DFT results

With DFT (PBEsol), we obtain for the (11-20) surface of MgZnSe2 [R3m] (12.2 Å film) a calculated energy gap of 2.1 eV. Calculations on cubic SrTiO3 [Pm-3m] with DFT-LDA yield a calculated energy gap of 1.7 eV. In experiments on SrTiO3 (Pm-3m), the band gap is 3.1 eV (perovskite, indirect). With SCAN, we obtain for In5AlN4AsP [Cm, monoclinic] a calculated energy gap of 0.0 eV. With AM05, we obtain for Ga3AsP2 [Cc] a calculated energy gap of 1.5 eV. Calculations on a (110) film of TaNb3 (about 12 Å thick) with DFT (PBEsol) yield a calculated energy gap of 0.0 eV. Calculations on CsScMoWO8 [P3m1, trigonal] with r2SCAN meta-GGA yield a calculated energy gap of 4.3 eV. Calculations on a sheet of PbSnO2 [P4mm] (3 layers) with HSE06@PBE yield a calculated energy gap of 1.0 eV. With PBE+D3, we obtain for a (110)-oriented surface of zinc-blende CdO (3.6 Å slab) a calculated energy gap of 1.2 eV. Experiment gives bulk CdO (phase not stated) a band gap of 0.84 eV (indirect). With HSE06 hybrid DFT, we obtain for ZrTiSi2O8 [Pm, monoclinic] a calculated energy gap of 6.0 eV. With DFT (PBEsol), we obtain for a (11-20)-oriented surface of YAlN2 [P3m1, trigonal] (8.6 Å slab) a calculated energy gap of 1.8 eV. With HSE03, we obtain for RbCd4As3 [P4/mmm, tetragonal] a calculated energy gap of 0.4 eV. Calculations on PtRu3Ni2Si3 [Amm2] with DFT (PBE) yield a calculated energy gap of 0.0 eV. With r2SCAN meta-GGA, we obtain for a (010)-oriented surface of SiGe [Amm2, orthorhombic] (film thickness: 9.9 Å, termination: H) a calculated energy gap of 1.2 eV. In experiments on Si0.5Ge0.5 (alloy, amorphous), the optical gap is 1.43 eV (film, hydrogenated a-Si,Ge:H, about 50 at.% Ge, magnetron sputtered, Tauc plot). Calculations on a 2D form of HfZr2Se6 [R-3, rhombohedral] (2L) with HSE06@PBE yield a calculated energy gap of 1.3 eV. With r2SCAN meta-GGA, we obtain for a (110)-oriented surface of Heusler Ni2MnSn [Fm-3m, cubic] (4.2 Å slab) a calculated energy gap of 0.0 eV. Calculations on Na12Zn2SeS7 [P3m1, trigonal] with HSE06@PBE yield a calculated energy gap of 3.1 eV.